1. CuGaP2S6 (P-31c): r2SCAN+rVV10 magnetic moment 0.00 μB per atom
2. CuCr2VO6 (copper chromium vanadium oxide) (R3): r2SCAN magnetic moment 0.60 μB per atom